Calculated properties

Crystal & Symmetry & Case & Method & Remark & Result \\
\hline
HfZrO4 & Pc & Al on Hf's site next to interstitial H, polar orthorhombic phase, Hf and Zr in alternate (001) planes, charge +1, spin 1/2, about C1 symmetry, nucleus: Hf with 7 O at 2.08 to 2.22 Å, 2.13 Å from the atom with the most spin & r2SCAN on HSE06 geometries & a lower, rearranged state exists; the isotropic part lacks core polarization & Hf-177 isotropic HFCC -22.9 MHz; dipolar ¹⁷⁷Hf hyperfine coupling constant T (A∥ = a_iso + 2T) -0.70 MHz \\
Mg1 Se8 Zn7 & F-43m, no. 216 & phosphorus interstitial, an ordered alloy & DD-RSH-CAM & the guest may have taken a host atom's site & nearest-neighbour distance d_NN of P (neighbour: Se), charge +3 2.26 Å \\
reaction TaI5(g) + (CH3)2NNH2(g) → TaN(s) + HCN(g) + 2 H2(g) + 5/2 I2(g) + CH3(g) & - & - & RPBE//rev-vdW-DF2 & this method missed its lab check, putting depositions too far uphill & reaction energy from total electronic energies 3.83 eV; free energy of reaction, ΔG_r, at 200 °C and a partial pressure of 1 bar for each gas 0.28 eV; free energy of reaction, ΔG_r, at 300 °C and a partial pressure of 1 bar for each gas -0.31 eV; free energy of reaction, ΔG_r, at 400 °C and a partial pressure of 1 bar for each gas -0.90 eV \\
bare (001) surface of C54-TiSi2 & - & C atom (in C3H8N; bonded to 3 H and N) of reacted Ti(NEtMe)4 (split into C9H24N3Ti (on Si and Ti) and C3H8N (on Ti)), coverage 0.64 per nm² & r2SCAN ΔSCF on r2SCAN+rVV10 geometries & its lab check passed, but had no case like this; the thin slab distorts; the surface is metastable, as it has a lower form; other products may be lower & C 1s BE (vs. E_F, one-point calibration to experiment) 285.25 eV \\
Al2SiO5/GaN(0001) interface & - & N atom (bonded to 1 Ge at 1.81 Å and 3 Ga at 1.98 to 2.13 Å; bonded to the added Ge; 1.5 Å into the GaN from the interface at the Ga face (0001) of GaN) at a Ga dangling bond (backed by three N) with Ge in place of the Ga (charge +2; 1.3 Å into the GaN from the interface at the Ga face (0001) of GaN) in a stack & r2SCAN ΔSCF on HSE06 geometries & atoms' shifts narrowly missed their lab check; one small model of the interface & ΔE_B(N 1s) with respect to the mean E_B inside the GaN without the defect 1.98 eV \\
Ge(111) with a full layer of H, one on each top Ge atom & - & etch step (*Ge)GeI3 + I(g) → *Ge• + GeI4(g) (I• breaking the last Ge-Ge back bond), 1.25 nm² cell & r2SCAN+rVV10 & this method missed its lab check on barriers; a barrierless path may exist; other bonds change too; semilocal DFT tends to lower or remove radicals' barriers; without the halogen atom's spin-orbit coupling & transition-state energy relative to the separated reactants 0.24 eV \\
clean wurtzite ZnO(10-10) & - & Si atom (in C4H12NSi; bonded to 2 H and N, and to O of the surface) of the adsorbed product of the step SiH2(NEt2)2 → SiH2(NEt2)* + NEt2*, coverage 0.75 per nm² & r2SCAN ΔSCF on r2SCAN+rVV10 geometries & not checked against measurements; the product may have lower forms & ΔBE Si 2p3/2 vs. isolated SiH2(NEt2)2 molecule (Si bonded to 2 H and 2 N) 0.80 eV; initial-state part of the Si 2p3/2 shift (relative to Si bonded to 2 H and 2 N in gaseous SiH2(NEt2)2) 1.93 eV; final-state (screening) part of the Si 2p3/2 shift (relative to Si bonded to 2 H and 2 N in gaseous SiH2(NEt2)2) -1.13 eV \\
In-substituted wurtzite GaN (16.7% cation-site substitution) & - & (0001) film at +1% biaxial strain, one quasi-random Ga40In8N48 cell, uniform polarization reversal through the layered hexagonal structure & r2SCAN+rVV10 & - & volume per cation at the transition state 23.36 Å³; lattice parameter ratio c/a of the transition-state structure 1.545; computed E_g (at the transition state) 1.83 eV \\
AlH2(CH3O) adsorbed on Al-terminated D023-ZrAl3(110) & - & - & rev-vdW-DF2 & - & change in zero-point energy upon adsorption 0.04 eV; Bader charge on the adsorbate (net) -1.03 e; adsorption-induced work function change at a coverage of one adsorbate per 1.47 nm² -0.07 eV; wavenumber of the stiffest harmonic adsorbate mode 3019 cm-1 \\
rock salt ZnO with Se on 8.33% of the anion sites & - & stress-free, Zn48O44Se4 cell & DFT (PBEsol) & not checked against measurements & a lattice parameter 4.422 Å \\
CHCHCCHCH(ads) → CHCHCCHC(ads) + H(ads) on Al-terminated NiAl(100) & - & - & harmonic transition-state theory on rev-vdW-DF2 & this method missed its lab check on barriers & 200 °C forward rate constant, log10(k/s⁻¹) -7.5; 300 °C forward rate constant, log10(k/s⁻¹) -3.9; 400 °C forward rate constant, log10(k/s⁻¹) -1.3; log10(k_rev/s⁻¹) at 300 °C, per site at unit coverages 2.9 \\
reaction Ir(EtCp)(chd)* → Ir(EtCp)* + chd* on Ir(111) precovered with 5.6 CO per nm² & - & 1.61 nm² cell, chd: 1,3-cyclohexadiene & harmonic transition-state theory on rev-vdW-DF2 & this method missed its lab check on clean surfaces' barriers; the barrier may be too high, as the path starts above the reactants' lowest state; DFT didn't follow the whole path; may be too fast, as any rise to the separated fragments isn't counted & 200 °C forward rate constant, log10(k/s⁻¹) -1.5; 300 °C forward rate constant, log10(k/s⁻¹) 1.0; 400 °C forward rate constant, log10(k/s⁻¹) 2.8 \\